Computed values

Within DFT-PBEsol, zinc- and hafnium-codoped wurtzite AlN, with 8.33% and 8.33% of cation sites occupied, respectively ((0001) film, biaxial strain ε = +1%, one quasi-random cation arrangement in an Al₄₀Zn₄Hf₄N₄₈ cell) (remark: not checked against measurements) is found to have a longitudinal acoustic velocity along c (open circuit) of 8.51 km s⁻¹.
Ga-doped wurtzite Al₀.₈₃Sc₀.₁₇N with Ga on 50% of cation sites (zero stress, one Ga₂₄Al₁₆Sc₈N₄₈ special quasirandom structure (SQS)) was studied in DFT (LDA), where its longitudinal acoustic velocity along c (open circuit) equals 8.22 km s⁻¹.
Within DFT-HSE06, indium-doped wurtzite AlN (8.33% of cation sites) with dopants only in alternate basal planes (Al₄₄In₄N₄₈ supercell, zero stress) is found to have a longitudinal acoustic velocity along c (open circuit) of 10.32 km s⁻¹.
Within DFT (LDA), calcium- and titanium-codoped wurtzite AlN, with 12.5% and 12.5% of cation sites occupied, respectively (zero stress, one Al₃₆Ca₆Ti₆N₄₈ special quasirandom structure (SQS)) is found to have a longitudinal acoustic velocity along c (open circuit) of 9.17 km s⁻¹.
Within DFT-r2SCAN, B-doped wurtzite GaN with B on 4.17% of cation sites ((0001) film, biaxial strain ε = +3%, one quasi-random cation arrangement in a Ga₄₆B₂N₄₈ cell) (remark: not checked against measurements) is found to have a longitudinal acoustic velocity along c (open circuit) of 7.90 km s⁻¹.
O-doped wurtzite Al₀.₆₇Sc₀.₃₃N with O on 6.25% of anion sites and charge-compensating vacancies on 2.08% of cation sites (zero stress, one Al₃₁Sc₁₆N₄₅O₃ special quasirandom structure (SQS)) was studied in DFT (LDA), where its longitudinal acoustic velocity along c (open circuit) equals 8.40 km s⁻¹.
lithium- and boron-codoped wurtzite ZnO, with 25% and 25% of cation sites occupied, respectively (zero stress, one Zn₂₄Li₁₂B₁₂O₄₈ special quasirandom structure (SQS)) was studied in DFT-HSE06 (remark: not checked against measurements), where its longitudinal acoustic velocity along c (open circuit) equals 5.28 km s⁻¹.
wurtzite ZnO with Sr on 25% of the cation sites (stress-free, one quasi-random Zn36Sr12O48 cell) was studied in DFT-HSE06 (remark: not checked against measurements), where its longitudinal acoustic velocity along c (open circuit) equals 5.59 km s⁻¹.
Y-doped wurtzite AlN with Y on 8.33% of cation sites ((0001) film, biaxial strain ε = -3%, one quasi-random cation arrangement in an Al₄₄Y₄N₄₈ cell) was studied in DFT-r2SCAN (remark: not checked against measurements), where its longitudinal acoustic velocity along c (open circuit) equals 10.62 km s⁻¹.
Within DFT-PBEsol, wurtzite Al0.67Sc0.33N with Ga on 8.33% of the cation sites ((0001) film at +2% biaxial strain, one quasi-random Al28Sc16Ga4N48 cell) (remark: not checked against measurements) is found to have a longitudinal acoustic velocity along c (open circuit) of 7.92 km s⁻¹.
Sc-doped wurtzite GaN with Sc on 25% of cation sites ((0001) film, biaxial strain ε = +2%, one quasi-random cation arrangement in a Ga₃₆Sc₁₂N₄₈ cell) was studied in DFT (LDA) (remark: not checked against measurements), where its longitudinal acoustic velocity along c (open circuit) equals 6.99 km s⁻¹.
calcium- and hafnium-codoped wurtzite GaN, with 12.5% and 12.5% of cation sites occupied, respectively (zero stress, one Ga₃₆Ca₆Hf₆N₄₈ special quasirandom structure (SQS)) was studied in r²SCAN+rVV10 (remark: not checked against measurements), where its longitudinal acoustic velocity along c (open circuit) equals 6.54 km s⁻¹.
Within r²SCAN+rVV10, strontium- and titanium-codoped wurtzite AlN, with 8.33% and 8.33% of cation sites occupied, respectively (zero stress, one Al₄₀Sr₄Ti₄N₄₈ special quasirandom structure (SQS)) is found to have a longitudinal acoustic velocity along c (open circuit) of 9.53 km s⁻¹.
Within DFT (LDA), wurtzite AlN with Be on 8.33% of the cation sites and Ge on 8.33% of the cation sites (stress-free, one quasi-random Al40Be4Ge4N48 cell) is found to have a longitudinal acoustic velocity along c (open circuit) of 10.47 km s⁻¹.
wurtzite AlN with Ca on 8.33% of the cation sites and Hf on 8.33% of the cation sites ((0001) film at +2% biaxial strain, one quasi-random Al40Ca4Hf4N48 cell) was studied in DFT (LDA) (remark: not checked against measurements), where its longitudinal acoustic velocity along c (open circuit) equals 8.34 km s⁻¹.
zinc- and titanium-codoped wurtzite GaN, with 16.7% and 16.7% of cation sites occupied, respectively ((0001) film, biaxial strain ε = 0%, one quasi-random cation arrangement in a Ga₃₂Zn₈Ti₈N₄₈ cell) was studied in r²SCAN+rVV10 (remark: not checked against measurements), where its longitudinal acoustic velocity along c (open circuit) equals 7.59 km s⁻¹.
B-doped wurtzite GaN with B on 8.33% of cation sites ((0001) film, biaxial strain ε = -1%, one quasi-random cation arrangement in a Ga₄₄B₄N₄₈ cell) was studied in DFT-r2SCAN (remark: not checked against measurements), where its longitudinal acoustic velocity along c (open circuit) equals 8.35 km s⁻¹.
Within DFT-r2SCAN, zinc- and titanium-codoped wurtzite AlN, with 25% and 25% of cation sites occupied, respectively (zero stress, one Al₂₄Zn₁₂Ti₁₂N₄₈ special quasirandom structure (SQS)) is found to have a longitudinal acoustic velocity along c (open circuit) of 8.35 km s⁻¹.
wurtzite AlN with Sc on 16.7% of the cation sites ((0001) film at +1% biaxial strain, one quasi-random Al40Sc8N48 cell) was studied in DFT (LDA) (remark: not checked against measurements), where its longitudinal acoustic velocity along c (open circuit) equals 9.41 km s⁻¹.
Within DFT (LDA), boron- and yttrium-codoped wurtzite AlN, with 8.33% and 8.33% of cation sites occupied, respectively (zero stress, one Al₄₀B₄Y₄N₄₈ special quasirandom structure (SQS)) is found to have a longitudinal acoustic velocity along c (open circuit) of 9.97 km s⁻¹.
Within DFT-r2SCAN, Sc-doped wurtzite GaN with Sc on 16.7% of cation sites ((0001) film, biaxial strain ε = -2%, one quasi-random cation arrangement in a Ga₄₀Sc₈N₄₈ cell) (remark: not checked against measurements) is found to have a longitudinal acoustic velocity along c (open circuit) of 7.92 km s⁻¹.
Within r²SCAN+rVV10, wurtzite GaN with Be on 18.8% of the cation sites and compensating vacancies on 6.25% of the N sites (stress-free, one quasi-random Ga39Be9N45 cell) (remark: not checked against measurements) is found to have a longitudinal acoustic velocity along c (open circuit) of 8.08 km s⁻¹.
wurtzite Al0.75Sc0.25N with Lu on 12.5% of the cation sites (stress-free, one quasi-random Al30Sc12Lu6N48 cell) was studied in DFT-PBEsol, where its longitudinal acoustic velocity along c (open circuit) equals 7.29 km s⁻¹.
Within DFT-PBEsol, wurtzite GaN with Sc on 50% of the cation sites ((0001) film at +3% biaxial strain, one quasi-random Ga24Sc24N48 cell) (remark: not checked against measurements) is found to have a longitudinal acoustic velocity along c (open circuit) of 6.60 km s⁻¹.
Within DFT (LDA), magnesium- and germanium-codoped wurtzite AlN, with 16.7% and 16.7% of cation sites occupied, respectively (zero stress, one Al₃₂Mg₈Ge₈N₄₈ special quasirandom structure (SQS)) is found to have a longitudinal acoustic velocity along c (open circuit) of 9.76 km s⁻¹.
Within DFT-HSE06, wurtzite ZnO with Na on 16.7% of the cation sites and Al on 16.7% of the cation sites (stress-free, one quasi-random Zn32Na8Al8O48 cell) (remark: not checked against measurements) is found to have a longitudinal acoustic velocity along c (open circuit) of 6.05 km s⁻¹.
Within DFT-r2SCAN, calcium- and tantalum-codoped wurtzite GaN, with 25% and 12.5% of cation sites occupied, respectively (zero stress, one Ga₃₀Ca₁₂Ta₆N₄₈ special quasirandom structure (SQS)) (remark: not checked against measurements) is found to have a longitudinal acoustic velocity along c (open circuit) of 5.20 km s⁻¹.
Within r²SCAN+rVV10, magnesium- and hafnium-codoped wurtzite GaN, with 4.17% and 4.17% of cation sites occupied, respectively (zero stress, one Ga₄₄Mg₂Hf₂N₄₈ special quasirandom structure (SQS)) (remark: not checked against measurements) is found to have a longitudinal acoustic velocity along c (open circuit) of 7.75 km s⁻¹.
Within DFT-r2SCAN, wurtzite AlN with Mg on 8.33% of the cation sites and Si on 8.33% of the cation sites ((0001) film at -2% biaxial strain, one quasi-random Al40Mg4Si4N48 cell) (remark: not checked against measurements) is found to have a longitudinal acoustic velocity along c (open circuit) of 11.39 km s⁻¹.
wurtzite AlN with Mg on 12.5% of the cation sites and Ge on 12.5% of the cation sites (stress-free, one quasi-random Al36Mg6Ge6N48 cell) was studied in DFT-r2SCAN, where its longitudinal acoustic velocity along c (open circuit) equals 10.17 km s⁻¹.
Within r²SCAN+rVV10, wurtzite GaN with Zn on 8.33% of the cation sites and Ge on 8.33% of the cation sites (stress-free, one quasi-random Ga40Zn4Ge4N48 cell) (remark: not checked against measurements) is found to have a longitudinal acoustic velocity along c (open circuit) of 8.02 km s⁻¹.
Within DFT-r2SCAN, Ga-doped wurtzite Al₀.₇₅Sc₀.₂₅N with Ga on 8.33% of cation sites ((0001) film, biaxial strain ε = -1%, one quasi-random cation arrangement in an Al₃₂Sc₁₂Ga₄N₄₈ cell) (remark: not checked against measurements) is found to have a longitudinal acoustic velocity along c (open circuit) of 9.29 km s⁻¹.